DFT results

| Formula | Space group | System | Method | Result |
|---|---|---|---|---|
| orthorhombic HgNa(001) | Cmcm | 5.3 Å film | PET-OMat-S (machine-learned potential) | surface energy 0.24 J/m² |
| orthorhombic nickel monosilicide(001) | Pmmn | 18.7 Å film | rVV10 | density of states within about 0.2 eV of the Fermi level 0.360 states/eV per atom |
| Al6As3SbP2 | Cm | - | MACE-MPA-0+D3(BJ) (machine-learned potential) | formation energy -0.41 eV per atom |
| Mo2SSe3 | P21/m | sheet, 1 layer | vdW-DF | hole mass (harmonic mean over directions) 0.701 m_e |
| monoclinic MoWS₂Se₂ | Pm | - | MACE-MPA-0+D3(BJ) (machine-learned potential) | lowest optical phonon at the zone centre (negative if imaginary) 93.01 cm⁻¹ |
| orthorhombic TlCsP₂S₆ | Imm2 | - | PBEsol | lattice constant a 7.071 Å; lattice constant b 9.068 Å; lattice constant c 8.360 Å; density 3.665 g/cm³; mean distance to the nearest neighbour 2.294 Å; shortest distance between two atoms 1.983 Å |
| trigonal SnSi₂Ge₃ | P3m1 | neutral Si antisite on the Sn site, 24-atom cell | PBE | mean outward shift of the defect site's first shell of neighbours -0.162 Å; largest shift of a host atom 0.190 Å |
| orthorhombic boron nitride | Fmm2 | nanosheet, 2 layers | r2SCAN | mean electron effective mass 0.44 electron masses |